Compound, Case, Method, Remark, Shortest Cr–C bond length [Å], Maximum Cr–C bond length [Å], Minimum Cr–Ru bond distance to the substrate [Å], Longest Cr–Ru bond length to the surface [Å], Vertical distance above the highest heavy atom of the adsorbate-free surface [Å]
Ru(0001) with a quarter monolayer of atomic oxygen adsorbed at hcp hollows in a (2×2) arrangement, "Cr atom (in C5CrO5; bonded to 5 C, and to 3 Ru of the surface) of reacted Cr(CO)6 (split into C5CrO5 (on Ru) and CO (on Ru)), θ = 0.99 nm⁻²", r2SCAN+rVV10, other products may be lower, 1.85, 1.91, 2.69, 2.70, 1.2